Computed values

K2LiTlBi2 in Ibam by DFT (r2SCAN) => formation energy per atom -0.46 eV atom⁻¹
Ca2Zn2TiN4 in C2/m by hybrid DFT (HSE06) => computed energy gap 1.60 eV
CeNi2GeP in I4mm by DFT (r2SCAN) => magnetic moment per atom 0.00 μB per atom
Na3Lu2Cl9 in P1 by hybrid DFT (HSE06) => computed Eg^dir 6.80 eV
CoMnSb₂Th in I4/mmm by DFT (r2SCAN) => formation energy per atom -0.41 eV atom⁻¹
S₃SiTl₂ in P-1 by r2SCAN+rVV10 => formation energy per atom -0.66 eV atom⁻¹
MgMnTc2O6 in R3 by r2SCAN+U (remark: the magnetic order is undecided) => maximum on-site magnetic moment 4.07 μB, saturation magnetization 0.00 T, energetic preference for ferromagnetism over the lowest-lying alternative ordering -132 meV per magnetic atom
F₆NiTc in P2₁/c by r2SCAN+U => formation energy per atom -2.42 eV atom⁻¹
CoMnSe₂ in R3m by HSE06+D3 => computed energy gap 2.52 eV
BeErO₃Rb in P6₃/mmc by hybrid DFT (HSE06) (remark: 4f levels left out) => computed Eg^dir 5.03 eV
As₃Cd₄K in P4/mmm by hybrid DFT (HSE06) => computed Eg^dir 0.48 eV
NdZnPO in R-3m by DFT-PBE => theoretical density 5.90 g/cm³, energy relative to the most stable decomposition products -73 meV atom⁻¹